DFT results

At the PBEsol level, a neutral As antisite on the Sb site (As_Sb) (site 4 of 4) in In8PAs3Sb4 in Pm (32-atom cell, from the pure elements) shows a defect formation enthalpy ΔHf of -0.2 eV.